Formula & Space group & Case & Functional & Remark & Result & experimental value \\
\hline
Hg6SeSTe4 & No. 21 & - & Stillinger-Weber (force field) & - & mean atomic volume 31.2 Å³ per atom & - \\
L12 TaRh3 & No. 221 & - & WC & - & DOS near EF (about ±0.2 eV) 0.555 states/eV per atom; Fermi-surface average of vF 5.120 10⁵ m/s & - \\
cadmium zinc bromide CdZnBr4 & - & atomically thin sheet & GGA-PBE & - & CBM effective mass 0.35 m₀ & - \\
RuFe2Ni intermetallic & No. 123 & at 10 GPa & GGA-PBE & - & magnetic moment per atom 1.30 μB per atom & - \\
tin platinum telluride SnPtTe4 & - & atomically thin sheet, +2.4% biaxial strain in its plane & RPBE & - & IP 4.97 eV & - \\
Sc7GaN8 & C2/m & - & GGA-PBE & - & volumetric mass density 4.563 g cm⁻³; average nearest-neighbour interatomic distance 2.232 angstrom; length of lattice vector a 10.50 angstrom; b 3.174 angstrom; cell length c 11.00 angstrom; β angle of the conventional unit cell 99.63 ° & - \\
sodium chloride NaCl & No. 194 & started as P-62m & GGA-PBE & - & static dielectric constant 7.0 & NaCl (halite, Fm-3m): static permittivity = 5.9 (at 1 MHz) \\
PbAl2ZrO6 & R32 & - & GGA-PBE & - & hole eff. mass (directional harmonic avg.) 1.374 m₀ & - \\
Pb2ZrSnO6 & P4/mmm & - & revPBE & - & computed smallest direct gap 2.427 eV & - \\
CaCo2O4 & Fd-3m & - & GGA-PBE & - & computed band-gap energy 1.11 eV & - \\
LaAl6 & Pm-3m & - & MACE-MPA-0 (machine-learned potential) & doubtful: the cell is unstable against strain in DFT & c11 57.97 GPa; c12 25.32 GPa; c44 -35.21 GPa & - \\
In2Ga3As5 & R3m & +3% biaxial strain in the (0001) plane & PW91 & - & mean atomic volume 27.7 Å³ per atom & - \\
In2GaAlN4 & C2 & - & r²SCAN & - & length of lattice vector a 6.706 angstrom; b 9.277 angstrom; cell length c 4.742 angstrom; volumetric mass density 6.087 g cm⁻³; average nearest-neighbour interatomic distance 1.970 angstrom & - \\
GdS & Fm-3m & -1.5% biaxial strain in the (11-20) plane & GGA-PBEsol & - & volumetric mass density 7.615 g cm⁻³; average nearest-neighbour interatomic distance 2.719 angstrom; d_min(Gd–first shell) 2.719 angstrom; longest Gd–neighbour distance in the first coordination sphere 2.756 angstrom; lattice strain perpendicular to the (11-20) planes 1.123 % & unstrained GdS (cubic, Fm-3m): density = 7.26 g/cm³ \\
MnPTe3 & No. 12 & -2% biaxial strain in the (001) plane & vdW-DF & - & computed band-gap energy 0.00 eV & - \\
antifluorite Li2Te & No. 225 & +2.25% uniaxial strain along [001] & PET-MAD-S 1.6 (machine-learned potential) & - & lowest ω_opt(Γ) (< 0 if imaginary) 241.3 cm^-1 & - \\